TaSbO<sub>5</sub> (I4mm) by PBE (remark: without LO-TO splitting) -> highest optical phonon frequency at Γ 982 cm^-1
rock salt rubidium hydride by PBEsol (remark: doubtful; without LO-TO splitting) -> highest optical phonon frequency at Γ 431 cm^-1
WSiC<sub>2</sub> (Cm) by SevenNet-0 (machine-learned potential) (remark: without LO-TO splitting) -> highest optical phonon frequency at Γ 743 cm^-1
θ-TaN (P-6m2), +1% biaxial strain in the (0001) plane, other dimensions held by CHGNet 0.3.0 (machine-learned potential) (remark: without LO-TO splitting) -> highest optical phonon frequency at Γ 575 cm^-1
YScIn<sub>2</sub>N<sub>4</sub> (Pmmm) by PBE (remark: without LO-TO splitting) -> highest optical phonon frequency at Γ 534 cm^-1
ScInN<sub>2</sub> (R-3m) by LDA (remark: without LO-TO splitting) -> highest optical phonon frequency at Γ 597 cm^-1
zirconium diselenide, freestanding sheet, uniaxial strain of +2.4% parallel to the shortest primitive vector, no Poisson relaxation by MACE-MPA-0 (machine-learned potential) (remark: without LO-TO splitting) -> highest optical phonon frequency at Γ 230 cm^-1
Ba<sub>2</sub>LaAg<sub>3</sub>O<sub>6</sub> (P4/mmm) by SevenNet-l3i5 (machine-learned potential) (remark: without LO-TO splitting) -> highest optical phonon frequency at Γ 614 cm^-1
Ti<sub>3</sub>CuAl<sub>2</sub> (P2/m) by MACE-MPA-0 (machine-learned potential) (remark: without LO-TO splitting) -> highest optical phonon frequency at Γ 316 cm^-1
CaSbSe3 (R-3) by PET-OMAD-S+D3(BJ) (machine-learned potential) (remark: without LO-TO splitting) -> highest optical phonon frequency at Γ 258 cm^-1
rhombohedral tin(II) telluride by LDA+SOC (remark: without LO-TO splitting) -> highest optical phonon frequency at Γ 38 cm^-1; vs expt.: SnTe (rock salt, Fm-3m): zone-centre TO phonon 3.2 meV (4 K)
cubic perovskite PbSnO3 (Pm-3m), at 9 GPa by SevenNet-l3i5 (machine-learned potential) (remark: without LO-TO splitting) -> highest optical phonon frequency at Γ 710 cm^-1
TaNbN<sub>2</sub> (Pmm2) by PET-MAD-S 1.6 (machine-learned potential) (remark: without LO-TO splitting) -> highest optical phonon frequency at Γ 605 cm^-1
TiGe (F-43m) by PBEsol (remark: without LO-TO splitting) -> highest optical phonon frequency at Γ 248 cm^-1
KNbSe3 (R3m) by MACE-MPA-0 (machine-learned potential) (remark: without LO-TO splitting) -> highest optical phonon frequency at Γ 217 cm^-1
cubic PrO<sub>2</sub> by PBEsol (remark: without LO-TO splitting) -> highest optical phonon frequency at Γ 435 cm^-1